DFT results

optB88-vdW//rev-vdW-DF2 run on Rh(CH2CHCH2)(CO)2 adsorbed on the Rh(100) surface (remark: the same calculation in rev-vdW-DF2 missed its lab check) finished: E_ads (negative if bound) = -3.59 eV, formation energy taking Rh(s), CH4(g), H2O(g) and H2(g) as the reference states = 3.85 eV
r2SCAN run on nickel monosilicide in #62, solute La atoms, rich limits from the elemental reference phases or the onset of spontaneous vacancy formation, neglecting secondary compound phases (remark: this method missed its lab check; may not be converged with the cell's size; this route is in doubt) finished: equilibrium activation energy Q for diffusion via Si vacancies in the Ni-rich limit, measured from its lowest-energy site = 0.20 eV, Si-rich equilibrium activation enthalpy of diffusion via V_Si, with its most stable site as the zero of energy = 1.14 eV
PBEsol run on a-SiO2 terminated by OH at an areal density of 4.1 nm⁻², band of the rock of CH2 bonded to C and N (mixed with the rock of CH3 bonded to C; rock of CH3 bonded to N; the higher in wavenumber of 2 such; one mode per cell) at the reacting site before the step O-H* + (O)2Hf(NEtMe)2* → (O)3Hf(NEtMe)* + HNEtMe (earlier: Hf(NEtMe)4 binds at O-H and loses NEtMe as HNEtMe, then the grafted group loses NEtMe as HNEtMe to another O-H), computational cell 1.5 nm² in area (remark: not checked against measurements; one small patch, and a learned potential made the glass; rough, from few k-points) finished: sum of the two in-plane components of the infrared intensity per cell = 2.1 km/mol
r2SCAN run on Ge (Fd-3m) with Zn on 0.781% of the Ge sites (3.4×10²⁰ cm⁻³), periodic array of neutral dopants, at the undoped r2SCAN lattice, no spin-orbit coupling, conduction band edge taken at L (remark: the same calculation in HSE06 missed its lab check) finished: rigid-band blue shift of the absorption edge of the undoped host at the same hole density = 0.637 eV, optical effective mass m*_opt (undoped host, rigid bands, same hole concentration) = 0.287 m₀, bare plasma frequency ω_p of the pristine host under rigid-band p-type doping to the same carrier density = 1.81 eV
B3LYP-D4/C-PCM run on fifth transition state in the aqueous cleavage of the Si-O bond of SiF3-OSiH3 (a cluster model of SiO2) by F⁻, 6 further explicit waters, etchant at 1 mol/L, associative path; at this point: Si-O breaks finished: Si(central)–O(leaving) bond length = 2.642 Å, modulus of the imaginary frequency ω_i = 50 cm-1
HSE06 on r2SCAN geometries run on amorphous In-Zn-O with In:Zn = 2:1, O atom (bonded to 2 In and 2 Zn; 2.86 Å from the defect) at an O vacancy holding one H (charge -1; as H on metal; the missing O was bonded to 2 In and 1 Zn; nearest metals In at 1.4 Å, In at 2.0 Å, Zn at 3.1 Å, Zn at 3.2 Å and In at 3.7 Å) (remark: such values missed their lab check; a learned potential made the glass; metals trap two of the electrons, and in HSE06 such forms are almost never as stable as charge +1; includes a lasting rearrangement of the glass) finished: ¹⁷O C_Q = 2.48 MHz
HSE06-D3(BJ)//r2SCAN+rVV10 run on (110) ZnF2, ligand transfer F* + SnCl4 → Cl* + SnFCl3, which hands Cl to a top Zn atom (originally bonded to 5 F), periodic surface cell, 1.65 nm² in area (remark: r2SCAN+rVV10 missed its lab check on barriers; a higher saddle may lie on the way; the product has a lower form) finished: overall energy barrier, desorption included (largest energy rise from any state to any later state) = 2.14 eV
r2SCAN molecular dynamics run on bromine-modified monoclinic HfO2(-111) (formerly bare, O substituted by 2 Br, 5.3 per nm²), recoil ejection of HfBr2 from the surface, single trajectory, 12.2 eV kick to the whole HfBr2 group along the outward normal (3 Hf-Br and 1 Hf-O surface bonds, Hf 2.07 Å below the topmost atom), 1.31 nm² cell at 0 K, fragment taken as the kicked atoms with the ligands they carried, less any lost on the way (remark: may be off, as the trajectory didn't conserve energy well) finished: magnetic moment within the departing fragment's atomic spheres at 20.04 fs = 0.00 μ_B, magnetic moment within the departing fragment's atomic spheres at 44.04 fs = 0.00 μ_B, magnetic moment within the departing fragment's atomic spheres at 71.81 fs = 0.00 μ_B, magnetic moment within the departing fragment's atomic spheres at 101.64 fs = 0.00 μ_B, magnetic moment within the departing fragment's atomic spheres at 139.95 fs = 0.00 μ_B, magnetic moment within the departing fragment's atomic spheres at 179.47 fs = 0.00 μ_B
HSE06 on r2SCAN geometries run on amorphous In-Ga-Zn-O (In:Ga:Zn = 1:1:2), Zn atom (with a share of the trapped electrons; neighbours O at 1.96, 1.96 and 2.19 Å; nearest metal Ga at 2.51 Å; 1.58 Å from the defect) at an O vacancy holding one H (charge -1; as H on metal; the missing O was bonded to 1 Ga and 2 Zn; nearest metals Zn at 1.6 Å, Ga at 1.7 Å, Zn at 2.1 Å, Zn at 3.2 Å and Ga at 3.3 Å) (remark: such values missed their lab check; a learned potential made the glass; it may ionize in a larger cell; metals trap two of the electrons, and in HSE06 such forms are almost never as stable as charge +1) finished: C_Q (e²qQ/h) of ⁶⁷Zn = 22.1 MHz, asymmetry parameter η of the electric field gradient tensor = 0.24
r2SCAN on HSE06 geometries run on wurtzite AlN in P63mc, Zr on Al's site next to a vacancy of N, charge -1, spin 1/2, about Cs symmetry, nucleus: N with 4 Al at 1.87 to 1.95 Å, 3.52 Å from the atom with the most spin, mean of 2 alike (remark: in a test radical the isotropic part was over 25% off the all-electron value) finished: isotropic ¹⁴N hfcc = 26.3 MHz, dipolar hyperfine coupling T of ¹⁴N (A∥ = A_iso + 2T) = 2.56 MHz
r2SCAN run on amorphous In-Zn oxide (In:Zn = 1:5), Zn atom (bonded to 4 O; 1.92 Å from the defect) at an O vacancy (charge +2; the missing O was bonded to 4 Zn; nearest metals Zn at 1.9 Å, Zn at 2.2 Å, Zn at 2.5 Å, Zn at 2.5 Å and Zn at 3.3 Å) (remark: not checked against measurements; a learned potential made the glass; without the cell's charged background, about 0.2 eV higher per unit of positive charge; with the core hole its sign may differ) finished: initial-state Zn 1s core-level binding energy shift relative to the Zn average in the defect-free film = 0.72 eV, initial-state Zn 1s core-level shift (CLS) from the same atom's binding energy in the pristine structure = 0.58 eV
optB88-vdW//rev-vdW-DF2 run on SiH3Cl(a) → SiH3(a) + Cl(a) on Si-terminated t-WSi2(112) predosed to a coverage of 18.5 W atoms/nm², slab area 1.24 × 10⁻¹⁴ cm² per cell (remark: the same calculation in rev-vdW-DF2 missed its lab check on clean surfaces' barriers; the layer is metastable; no saddle, as the path falls straight to the products; a reactant or product has no intact minimum) finished: E_a,app along the proposed path (gas-phase reactant as reference) = -3.17 eV
RPBE//rev-vdW-DF2 run on bond scission in SiF3* yielding SiF2* + F* on Si-terminated HfSi(210) (axes chosen so that b < c < a) finished: activation energy from the adsorbed reactant = 0.25 eV
PBEsol on HSE06 geometries run on α-aluminum oxide in #167, defect pair of a substitutional Ga impurity at the Al site and a substitutional N impurity at the O site, charge 0, spin 1/2, about C1 symmetry, nucleus: Al with 5 O at 1.84 to 2.02 Å and 1 N at 2.01 Å, 2.01 Å from the atom with the most spin finished: ²⁷Al nuclear quadrupole coupling constant (NQCC) = -3.85 MHz, spin density integrated over the atom's Voronoi cell = 0.012 electrons
r2SCAN run on amorphous Ga-Zn-O with Ga:Zn = 1:5, Zn atom (bonded to 4 O; 3.01 Å from the defect) at an O vacancy holding one H (charge +1; as H on metal; the missing O was bonded to 2 Ga and 1 Zn; nearest metals Ga at 1.9 Å, Ga at 2.0 Å, Zn at 2.6 Å, Zn at 3.0 Å and Zn at 3.4 Å) (remark: not checked against measurements; a learned potential made the glass; without the cell's charged background, about 0.2 eV higher per unit of positive charge; with the core hole its sign may differ) finished: initial-state Zn 1s core-level binding energy shift relative to the Zn average in the defect-free film = 0.15 eV, initial-state Zn 1s core-level shift (CLS) from the same atom's binding energy in the pristine structure = 0.26 eV
PBEsol ΔSCF on r2SCAN+rVV10 geometries run on Si(100)-(2×1):Cl with Cl–Si–Si–Cl dimers, C atom (in C4H11N; bonded to 3 C and N) of reacted tBuNH2 (bonded to the surface, from which Cl came loose), coverage 0.85 × 10¹⁴ cm⁻² (remark: not checked against measurements; other products may be lower) finished: core-level C 1s binding-energy shift (relative to C bonded to N and 3 C in gaseous tBuNH2) = 0.45 eV
harmonic transition-state theory on optB88-vdW//rev-vdW-DF2 run on the reaction RuF2* + H* → RuF* + HF* on Al/Ru-terminated RuAl(110) (remark: the same calculation in rev-vdW-DF2 missed its lab check on barriers; the saddle is only one stage's, and another may be higher; DFT didn't follow the whole path) finished: log₁₀(k_1/s⁻¹), forward step, per site with θ = 1 for each adsorbed reactant, T = 200 °C = -3.4, log₁₀(k_1/s⁻¹), forward step, per site with θ = 1 for each adsorbed reactant, T = 300 °C = -0.3, log₁₀(k_1/s⁻¹), forward step, per site with θ = 1 for each adsorbed reactant, T = 400 °C = 1.9, log10 of the reverse reaction rate per site in s⁻¹ at unit coverages and 300 °C = 8.2
HSE06-D3(BJ)//r2SCAN+rVV10 with a ωB97M-V cluster correction run on NH2/NH-terminated β-Si3N4(0001) (6.0 NH2/nm², 6.0 NH/nm²), etch step (*N)2(*NH)Ge(NH2) + HF(g) + H2O(g) → (*N)2(*NH)GeF + H2O(g) + NH3(g) (HF replacing NH2, with H2O as the proton's relay; Ge in place of the reacting Si atom), simulation box with 1.50 nm² in-plane area (remark: not checked against measurements) finished: total binding energy of the two coadsorbed reactants relative to the free molecules and surface (negative if bound) = -1.41 eV
ωB97M-V/C-PCM//B3LYP-D4 run on In-O bond breaking in In(OH)2(H2O)-OZn(OH)(H2O)2 by aqueous HF, as a cluster model of an oxide of In, Ga, Zn or Sn (IGZO, ITO and the like), 1 M etchant, 3 more waters treated explicitly, bond from the metal to the incoming group forms first (remark: this method missed its lab check; the change with temperature is unreliable; the metal has fewer neighbors than in many solids, so may react far more easily than its film; the metal may hold too few waters; ωB97M-V's barriers on metals are below measured ones; forms with a further bridge, which can be much lower, were left out) finished: decadic logarithm of the Eyring–Polanyi rate per bond in s⁻¹ at 80 °C with etchant at 1 mol dm⁻³ = 8.8
HSE06 on r2SCAN geometries run on amorphous In-Ga-O with In:Ga = 1:1, In atom (neighbours O at 2.05, 2.06 and 2.08 Å; nearest metal In at 3.19 Å; 1.56 Å from the defect) with the most spin in its sphere at an O vacancy with one H 3.4 Å away (charge 0; as H on metal; the missing O was bonded to 3 In and 1 Ga; the metals nearest to the vacant site are In at 1.6 Å, Ga at 2.2 Å, In at 2.3 Å, In at 3.3 Å and Ga at 3.6 Å) (remark: not checked against measurements; a learned potential made the glass; this method's Ga and In couplings were 30 to 70% too small in two measured radicals; the isotropic part lacks core polarization; this form is never the stable one in HSE06) finished: A_iso(¹¹⁵In) = 3401 MHz, smallest-magnitude principal value of the ¹¹⁵In hyperfine tensor = 3296 MHz, ¹¹⁵In HFCC (intermediate-magnitude principal component) = 3297 MHz, strongest principal hyperfine coupling to the indium-115 nucleus = 3611 MHz
r2SCAN+rVV10 run on individual Mn adatom on W(110) at +3% (tensile) in-plane biaxial strain (remark: functionals disagree on its spin) finished: nearest W neighbor distance in the transition-state geometry of the most favorable hop = 2.57 Å, height h at the TS of the most favorable hop, above the top atom of the clean surface = 2.10 Å, q_Bader at the saddle point of the easiest hop = 0.29 e, absolute value of the Hirshfeld-projected spin moment on the adatom, easiest-hop TS = 4.35 μ_B
rev-vdW-DF2 run on cleavage of AlH3Cl* into AlH2Cl* + H* on a D0₂₃ ZrAl3(110) slab terminated by Al (remark: this method puts whole depositions too far uphill) finished: reaction energy relative to isolated adsorbed species, without coadsorbate interactions = -0.31 eV
r2SCAN-D4//ωB97X-D3(BJ) run on gas-phase oxidative addition of SiH2Cl2 to Pt(CH3)2(CO) to form Pt(SiH2Cl)(CH3)2Cl(CO) (remark: the same calculation in ωB97M-V missed its lab check on activation energies) finished: activation enthalpy at 298 K relative to the separated reactants on the singlet surface = -25.9 kJ mol⁻¹
RPBE run on regular Ge-O bond adjacent to the HfO2/Ge(001) interface, 0.0 Å into the Ge from interface 1, the upper (001) face of Ge against HfO2, total charge 0, reaction: Ge-O + H2 → Ge-H + H-O (remark: one path at one site in one model; the bonds that change differ from those named; an end point may not be fully relaxed; not checked against measurements) finished: IS energy referenced to the separated reactants, neutral site and gas-phase H2 = 0.61 eV, energy of the transition state with respect to the neutral site plus free H2 = 2.17 eV, E_FS relative to neutral site + H2(g) = 0.68 eV